Calculated properties

Within r2SCAN, the PrY17Ir6O36 (210) surface (P1) (remark: may be polar) is found to have a surface energy per unit area of 1.52 J m⁻². Within r2SCAN, the (20-25) surface of Zr6ON (R-3) is found to have a surface energy per unit area of 2.04 J m⁻².